compound & space group & system & method & remark & mean electron mass [m_e] \\
\hline
HfSnSe4 & P-3m1 & (0001)-plane biaxial strain: -1.6% & optB88-vdW & doubtful: the gap is so narrow that the bands may be inverted & 0.35 \\
Li2TaNbO6 & R-3 & - & DFT (LDA) & - & 0.60 \\
MgHfTa2O8 & C2 & - & DFT-PBE & doubtful & 1.28 \\
β-quartz GeO2 & P6222 & - & SCAN & - & 0.38 \\